Au₃AgCa₂Ge₂S₈ (space group P2) was studied in SCAN+rVV10 (remark: doubtful: it includes the strain energy of another functional's geometry), where its energy of mixing ΔE_mix (reference states: CaAg₂GeS₄ and CaAu₂GeS₄, both in space group I222) equals 7.756 meV atom⁻¹.